Calculated properties

* Pd2Si (dipalladium silicide) (P-62m), migration of the carbon interstitial, along [001], the fastest diffusion direction, p(CH4) = p(H2) = 1 bar, assuming a dilute solution and no compound formation: r²SCAN + harmonic transition-state theory (remark: not checked against measurements; one saddle of the network is mostly a move of host atoms, with an assumed prefactor; one hop wasn't confirmed by a DFT saddle, so a barrier may be higher) log10 of the permeability in atoms/(m s) (100 °C) -37.1, log10 of the permeability in atoms/(m s) (400 °C) -8.4, log10 of the permeability in atoms/(m s) (800 °C) 5.2
* oxygen-vacancy–hydrogen complex near the interface of Al2O3-capped GaN(0001), 1.1 Å from the Ga-face GaN (0001) interface (interface 1) into the amorphous Al2O3: r2SCAN (remark: one site in one model; the passivant doesn't stay bonded at the defect; includes a wider rearrangement of the stack; the same calculation in HSE06 missed its lab check) transition level above valence band of GaN (+3/+1) 0.67 eV
* cubic diamond (carbon), zinc on a lattice site, total magnetic moment 3 μB for q = +1 and 2 μB for q = 0: DD-r²SCAN (remark: the spin is unsure; such values missed their lab check) vertical emission energy if radiative (electron capture at charge +1) 4.29 eV, vertical photoionization energy (electron release from charge 0) 4.69 eV, vertical emission energy if radiative (hole capture at charge 0) 0.90 eV, vertical photoionization energy (hole release from charge +1) 1.30 eV
* hydroxylated m-ZrO2(-111) (4.5 bridging OH/nm²) after adsorption of 0.8 HCl/nm², 1.33 nm^2 surface supercell: r²SCAN+rVV10 (remark: a rebuilt layer, which a real surface needn't reach) mean Bader charge (added H bonded to 1 O) 0.65 e, mean H-O bond length (added H bonded to 1 O) 1.010 Å
* individual Ti atom on an uncovered ZrN(100) substrate: transition-state theory on r²SCAN+rVV10 (remark: this method missed its lab check on barriers; the program warned about an electronic state) rate per path of hopping in the easiest direction (25 °C) 2.6e-07 s⁻¹, rate per path of hopping in the easiest direction (100 °C) 0.0018 s⁻¹, rate per path of hopping in the easiest direction (250 °C) 41 s⁻¹, rate per path of hopping in the easiest direction (400 °C) 11000 s⁻¹
* the reaction MoCp(CO)2(NO)* → MoCp(CO)2* + NO* on Mo(321) precovered with 10.8 NH per nm², 1.67 nm² cell: r²SCAN+rVV10//rev-vdW-DF2 (remark: the same calculation in rev-vdW-DF2 missed its lab check on clean surfaces' barriers; the barrier may be far too high, as the path may not begin at the reactant's lowest pose; only an estimate, as no saddle converged) energy of the transition state relative to the gas-phase reactant -1.58 eV
* transfer of one hydrogen atom from SiH2Cl2* to the surface, leaving SiHCl2*, on CoSi(100) (Co/Si-terminated, 3.4 preadsorbed CH2CHCH2/nm²), cell cross-section 1.17 nm^2: harmonic transition-state theory on optB88-vdW//rev-vdW-DF2 (remark: the same calculation in rev-vdW-DF2 missed its lab check on clean surfaces' barriers; the layer rearranges into a higher form than its reference, and a lower one may exist; an adsorbed state may be short-lived; it may split as it lands) log10 of the forward rate constant in s⁻¹ (200 °C) 11.4, log10 of the forward rate constant in s⁻¹ (300 °C) 11.7, log10 of the forward rate constant in s⁻¹ (400 °C) 12.0
* RuSi (ruthenium monosilicide) (Pm-3m), nickel impurity atoms dissolved, chemical-potential range limited by precipitation of the pure elements or by vacancies forming spontaneously, without other compounds as competing phases: PBEsol on r²SCAN geometries (remark: the same calculation in r2SCAN missed its lab check; may not be converged with the cell's size; this route is in doubt) equilibrium activation energy of diffusion by Si vacancies, from its most stable site (Ru-rich) 3.14 eV, equilibrium activation energy of diffusion by Si vacancies, from its most stable site (Si-rich) 5.22 eV
* In-Zn-O in the amorphous phase (In:Zn at. ratio 1:5), Zn atom (bonded to 4 O; 3.86 Å from the defect) at an O vacancy (charge 0; the missing O was bonded to 1 In and 3 Zn; nearest metals Zn at 1.7 Å, Zn at 1.9 Å, Zn at 2.0 Å, In at 2.6 Å and Zn at 3.1 Å): HSE06 on r²SCAN geometries (remark: such values missed their lab check; a learned potential made the glass; it may ionize in a larger cell) quadrupole coupling C_Q of ⁶⁷Zn -38.1 MHz
* H-covered 3C-SiC(001)(2×1), neutral N atom on Si's site, periodic surface cell, 1.52 nm²: r²SCAN+rVV10 (remark: this method missed its lab check; the dopant has lost some of that site's bonds) segregation energy from the ninth atomic layer to the top atomic layer, with that site's H gone to the gas as ½ H2 (negative if favourable) -3.82 eV
* CuAl2 (copper dialuminide) (I4/mcm), S randomly substituted for Al, c = 2.9/100 per lattice site, or 4% relative to Al sites only, static ions, directional average: PBEsol + Kubo-Greenwood (remark: many defects may have changed form on relaxing) residual resistivity 23.9 μΩ cm, residual resistivity per defect concentration 8.4 μΩ cm per % of sites
* GaAs (gallium monoarsenide) (F-43m), Ga_As antisite at the Ga core of the Lomer edge dislocation, Burgers vector 1/2⟨110⟩, line along ⟨110⟩, glide plane (001), core structure: 5/7 ring, one defect per 16.0 Å of line: HSE06 on r²SCAN geometries (remark: the same calculation in r2SCAN missed its lab check in Si; may be much too strong, as the cell's other dislocations add to the shear; the crystal between the cell's cores is strongly sheared) binding energy to the dislocation (positive if they attract, Fermi level 0.28 eV above the valence band) 1.30 eV, binding energy to the dislocation (positive if they attract, Fermi level 0.69 eV above the valence band) 0.86 eV
* an extra H atom in amorphous Ti47N33O20, in one cell, at the most stable site, with nearby atoms Ti 1.80, Ti 1.82, Ti 1.93 Å away, without zero-point energy: r2SCAN (remark: not checked against measurements; a learned potential made the glass) solution energy at the most stable site (per atom, from H2 gas) -0.46 eV
* Si(110), with one H on each top Si atom, one impact of a neutral 25 eV Ar atom, incident along the normal, on a line that passes 1.30 Å from H 1.2 Å above the top and 1.31 Å from Si at the top, slab at 0 K: r²SCAN+rVV10 on r²SCAN geometries (remark: not checked against measurements; one trajectory, not a mean) lasting energy change (of the relaxed slab and whatever left it, at rest, over the untouched slab and the free projectile) 4.00 eV
* hexagonal gallium mononitride, defect pair of indium on the gallium site and a gallium vacancy defect, charge -2, spin 1/2, about Cs symmetry, nucleus: N with 4 Ga at 1.94 to 1.97 Å, 2.96 Å from the atom with the most spin, mean of 2 alike: HSE06 isotropic ¹⁴N hyperfine coupling a 5.45 MHz, axial ¹⁴N hyperfine coupling b (A∥ = a + 2b) 2.26 MHz, quadrupole coupling eQVzz/h of ¹⁴N 0.15 MHz, field-gradient asymmetry η 0.11, net spin on the atom (in its Voronoi cell) 0.039 electrons, net s spin on the atom (in its PAW sphere) 0.002 electrons
* unsupported 6-cation-layer (100) slab cleaved from ferroelectric o-HfO2 (Pca21), P ∥ c, bare 1×2 slab cell, 1 Y-for-Hf substitution(s) and 1 H interstitial(s) per 51 Å², dopants in the cation layer just below the surface: r²SCAN+rVV10 (remark: not checked against measurements; includes a move of the H to the surface) solution energy (taking up bixbyite Y2O3 and H2O and giving off monoclinic HfO2) -0.848 eV per Y, change on doping in the vacuum-level step (face near the dopants minus far face) -1.57 eV
* O_i near the SiO2/GaN interface, both polar faces of GaN, 3.0 Å into the GaN from interface 1, the Ga face, (0001), of GaN against SiO2, bonded to 4 Ga at charge +2, bonded to 3 Ga + 1 N at charge 0: TASK (remark: one site in one model; includes a wider rearrangement of the stack; the defect moves or rebonds away from this site; the same calculation in HSE06 missed its lab check) effective correlation energy U (charge +1) 1.16 eV
* Cu(dmap)2 adsorbed on Al/Cu-terminated η2-CuAl(001) (axes b < c < a), dmap: 1-dimethylamino-2-propoxide: detailed balance with unit sticking on rev-vdW-DF2 (remark: this method missed its lab check on binding energies) log10 of the desorption rate constant in s⁻¹ (200 °C) -32.7, log10 of the desorption rate constant in s⁻¹ (300 °C) -23.6, log10 of the desorption rate constant in s⁻¹ (400 °C) -17.2
* ordered PbZr0.5Ti0.5O3 (R3m), silver on the zirconium site: r2SCAN (remark: the spin is unsure) unpaired electrons (charge +4) 1, unpaired electrons (charge +3) 0.0, unpaired electrons (charge 0) 1, unpaired electrons (charge -2) 1, unpaired electrons (charge -3) 0.0, local moment on the Ag atom (charge +4, in its PAW sphere) 0.01 μB
* monoclinic hafnium(IV) oxide (P2_1/c), defect pair of aluminum on the hafnium site and interstitial copper, charge +3, spin 1/2, about C1 symmetry, nucleus: Al with 6 O at 1.85 to 2.18 Å and 1 Cu at 2.53 Å, part of the defect, 2.96 Å from the atom with the most spin: PBEsol on HSE06 geometries (remark: the isotropic part lacks core polarization) isotropic ²⁷Al hyperfine coupling a -0.01 MHz, axial ²⁷Al hyperfine coupling b (A∥ = a + 2b) 0.43 MHz
* α-aluminum(III) oxide (R-3c), defect pair of gallium on the aluminum site and nitrogen on the oxygen site, most stable geometry for each charge state: DD-r²SCAN (remark: the spin is unsure; not checked against measurements) lowest principal value of the elastic dipole (positive if it expands the crystal) (charge +1, Fermi level at the valence band top) 3.6 eV, middle principal value of the elastic dipole (positive if it expands the crystal) (charge +1, Fermi level at the valence band top) 12.4 eV, highest principal value of the elastic dipole (positive if it expands the crystal) (charge +1, Fermi level at the valence band top) 15.3 eV
* ZB Al0.75Sc0.25N containing 8.33% zinc and 8.33% zirconium (cation basis), relaxed lattice parameters and positions (zero stress), one Al28Sc12Zr4Zn4N48 SQS, no configurational averaging: r²SCAN+rVV10 (remark: the same calculation in HSE06 missed its lab check) theoretical band gap (counting any defect levels) 2.33 eV
* Si–H bond scission by HF(aq) in the Si(SiH3)3–H cluster model of Si, explicit solvation by 2 further H2O, 1 mol dm⁻³ etchant, direct mechanism involving no adduct, as an alternative to the lowest route found: r²SCAN-D4/SMD//B3LYP-D4 (remark: this method missed its lab check) Gibbs energy barrier at 25 °C (largest rise from the reactants or any minimum reached first) 136.9 kJ/mol
* CHCC on Al/Ir-terminated IrAl(110) with 15.6 preadsorbed Al atoms/nm², cell cross-section 1.02 nm^2: optB88-vdW//rev-vdW-DF2 (remark: the same calculation in rev-vdW-DF2 missed its lab check on clean surfaces; the surface itself rearranges) formation energy (against CH4(g) and H2(g)) 4.74 eV, change in adsorption energy from the clean surface (positive if weaker) -0.51 eV
* a single Ta adatom on Ru(10-10): RPBE (remark: the same calculation in r2SCAN+rVV10 missed its lab check on barriers; the slab's magnetism may be an artefact) hopping diffusion barrier in the easiest direction 0.294 eV, hopping diffusion barrier in the second easiest direction 1.248 eV, barrier for exchange with a surface atom 1.641 eV
* Ni2Al3 (P-3m1), palladium on the aluminum site, most favorable crystallographically distinct site, rich conditions limited only by the pure elements or spontaneous vacancies, no other intermetallics or compounds included: r2SCAN (remark: not checked against measurements) solution energy (Ni-rich, Pd from bulk Pd) -0.04 eV, solution energy (Al-rich, Pd from bulk Pd) 1.03 eV
* interstitial H in amorphous In-Ga-Sn oxide (In:Ga:Sn = 4:1:1), 155-atom sample no. 6: HSE06 (relaxed in HSE06) (remark: a learned potential made the glass; not checked against measurements; the RPA puts such levels lower in energy) transition level below conduction band (+1/-1, between each charge's most stable site, counting only the hydride at -1) -1.38 eV, transition level below conduction band (+1/-1, between each charge's most stable site) -0.76 eV
* Ti2CN (I4_1/amd), migration of the fluorine interstitial, in its stable configuration F displaces N and occupies its site, along [001], where diffusion is fastest: r²SCAN+rVV10 + harmonic transition-state theory on rescaled r²SCAN geometries and vibrations (remark: not checked against measurements; the lowest interstitial has a host atom off its site, which may take a high barrier to reach; in the undisturbed crystal it would dissolve less, bind to vacancies much more strongly and perhaps move faster; most of the impurity would be trapped at vacancies, so a measured diffusivity would be lower; reaching this path from the most stable site may cost more) log10 of the diffusivity in m²/s (100 °C) -35.7, log10 of the diffusivity in m²/s (400 °C) -23.1, log10 of the diffusivity in m²/s (800 °C) -17.2, activation energy of diffusion (Arrhenius slope at 400 °C) 2.10 eV, log10 of the diffusion prefactor D0 in m²/s (400 °C) -7.3
* amorphous InGaZnO4 with a surface OH density of 6.9 nm⁻², band of the Hf-O stretch of OH bonded to Hf and In (mixed with the bend of OH bonded to Ga and In; one mode per cell) at the reacting site before the step O-H* + O-HfCl3* → (O)2HfCl2* + HCl (earlier: HfCl4 binds at O-H and loses Cl as HCl), supercell cross-section 1.2 nm²: PBEsol (remark: not checked against measurements; one small patch, and a learned potential made the glass) infrared intensity (per cell, field normal to the surface) 1.6 km/mol
* InAlP2 (P-4m2), Sb on P's site, in the growth that favours it most, with chemical potentials relative to the elements of 0 eV for Sb and -0.26 eV for P: r²SCAN with HSE06 band edges (remark: not converged with the cell's size; not checked against measurements) formation energy with Fermi level at valence band top (charge +1) 0.69 eV
* clean Cu(100), surface Cu atom (bonded to 8 Cu, and to B and Cl of the adsorbate; 0.1 Å above the adsorbate-free surface's top heavy atom; one of 2 alike) beside intact adsorbed BCl3, coverage = 0.99/nm2: RPBE ΔSCF on r²SCAN+rVV10 geometries (remark: its lab check passed, but had no case like this) core-level Cu 2p3/2 binding energy (from the Fermi level, calibrated to one measured line) 932.77 eV, core-level Cu 2p3/2 binding-energy shift (relative to the substrate's own line) -0.04 eV
* dissociation of adsorbed HCN into adsorbed CH and N on N-precovered Ir(111) (3.9 N atoms per nm²), cell cross-section 1.03 nm^2: r²SCAN+rVV10//rev-vdW-DF2 (remark: the same calculation in rev-vdW-DF2 missed its lab check on clean surfaces' barriers; the barrier may be too high, as the path starts above the reactants' lowest state; the layer rearranges into a higher form than its reference, and a lower one may exist) activation barrier from the adsorbed reactant 1.30 eV, reverse activation barrier from the separately adsorbed products 1.69 eV, energy of the transition state less that on the clean surface, both relative to the gas 0.87 eV